Simulation summary

Calculations on MnCoPdPt (space group Pmm2, no. 25) with r2SCAN meta-GGA (remark: not the ground state) yield a mean density of states in a window of roughly ±0.2 eV centred on E_F of 0.677 states/eV per atom, an avg. Fermi velocity v_F of 3.728 10⁵ m/s, a spin polarisation near the Fermi level of -55.87 % and a largest atomic spin magnetic moment of 3.989 Bohr magnetons.
With GGA-PBE, we obtain for FeNi (space group Pm-3m) a mean density of states in a window of roughly ±0.2 eV centred on E_F of 1.547 states/eV per atom, an avg. Fermi velocity v_F of 2.685 10⁵ m/s, a spin polarisation near the Fermi level of -78.68 % and a largest atomic spin magnetic moment of 2.753 Bohr magnetons. Measurements on Fe0.5Ni0.5 (alloy, Fm-3m) find an ordered moment of 2.6 μB (for Fe, neutron diffraction and magnetometry).
With DFT-LDA, we obtain for PbSnPBi (space group R3m, no. 160) a mean density of states in a window of roughly ±0.2 eV centred on E_F of 0.363 states/eV per atom and an avg. Fermi velocity v_F of 6.986 10⁵ m/s.
With r2SCAN meta-GGA, we obtain for Cu2InAl3 (space group Fmm2) (+2.25% shear strain between [001] and [010]) a mean density of states in a window of roughly ±0.2 eV centred on E_F of 0.324 states/eV per atom.
With AM05, we obtain for VHI (space group P6_3/mmc, no. 194) (under 4 GPa pressure) a mean density of states in a window of roughly ±0.2 eV centred on E_F of 1.108 states/eV per atom, a spin polarisation near the Fermi level of 100 % and a largest atomic spin magnetic moment of 2.699 Bohr magnetons.
With r2SCAN+rVV10, we obtain for 1T-nickel ditelluride a mean density of states in a window of roughly ±0.2 eV centred on E_F of 0.515 states/eV per atom and an avg. Fermi velocity v_F of 6.037 10⁵ m/s.
Calculations on Ru3Si2 (space group P-6m2, no. 187) (same cell size and shape as Ru3Ge2) with r2SCAN meta-GGA yield a mean density of states in a window of roughly ±0.2 eV centred on E_F of 1.024 states/eV per atom.
With GGA-PBE, we obtain for Hf3Zr4Sn (space group Pmm2, no. 25) (under uniaxial strain of +1.5% in the [001] direction) a mean density of states in a window of roughly ±0.2 eV centred on E_F of 0.977 states/eV per atom, a strain energy per atom of 1.744 meV/atom and a uniaxial stress (+ tensile, − compressive) of 1.629 GPa.
With rSCAN, we obtain for Fe3Pt2Ni3 (space group P4mm, no. 99) a mean density of states in a window of roughly ±0.2 eV centred on E_F of 0.646 states/eV per atom, a spin polarisation near the Fermi level of -54.88 % and a largest atomic spin magnetic moment of 3.138 Bohr magnetons.
With GGA-PBE, we obtain for Sr2MgReO6 (space group Fm-3m) (+2.4% shear strain between [001] and [110]) a mean density of states in a window of roughly ±0.2 eV centred on E_F of 0.367 states/eV per atom, a spin polarisation near the Fermi level of 75.75 %, a largest atomic spin magnetic moment of 0.733 Bohr magnetons, a strain energy per atom of 1.761 meV/atom and a stress in shear of 1.862 GPa.
With DFT-LDA, we obtain for CaF2-type PtIn2 (same cell size and shape as PtSn2) a mean density of states in a window of roughly ±0.2 eV centred on E_F of 0.428 states/eV per atom and an avg. Fermi velocity v_F of 10.26 10⁵ m/s.
Calculations on Co6AgNi (space group P-6m2) with revTPSS yield a mean density of states in a window of roughly ±0.2 eV centred on E_F of 0.701 states/eV per atom, a spin polarisation near the Fermi level of -60.14 % and a largest atomic spin magnetic moment of 1.757 Bohr magnetons.
Calculations on Ru2Co (space group P-3m1, no. 164) (same cell size and shape as Ru2Pt) with GGA-PBEsol yield a mean density of states in a window of roughly ±0.2 eV centred on E_F of 1.147 states/eV per atom, a spin polarisation near the Fermi level of -13.89 %, a largest atomic spin magnetic moment of 1.725 Bohr magnetons, a free-carrier plasma energy averaged over all directions of 5.927 eV, an in-plane Drude plasma frequency of 6.394 eV and a c-axis Drude plasma frequency of 4.860 eV.
With GGA-PBEsol, we obtain for Ru3Mo5 (space group C2/m, no. 12) a mean density of states in a window of roughly ±0.2 eV centred on E_F of 1.008 states/eV per atom.
With GGA-PBE, we obtain for Cu (space group Fm-3m) a mean density of states in a window of roughly ±0.2 eV centred on E_F of 0.307 states/eV per atom and an avg. Fermi velocity v_F of 10.78 10⁵ m/s.
Calculations on bcc tantalum with r2SCAN meta-GGA yield a mean density of states in a window of roughly ±0.2 eV centred on E_F of 1.255 states/eV per atom, an avg. Fermi velocity v_F of 6.181 10⁵ m/s, a VRH shear modulus G of 67.15 GPa, a Hill Young's modulus E_H of 181.6 GPa, an elastic stiffness constant C11 of 276.4 GPa and an elastic stiffness constant C12 of 169.1 GPa. In experiments on it, the shear modulus is 69.04 GPa (polycrystal, averaged literature data, extrapolated to 0 K with empirical linear temperature law), the Young's modulus is 186 GPa (bulk), the C11 is 266 GPa (bcc) and the C12 is 161 GPa (bcc, single crystal, 298 K).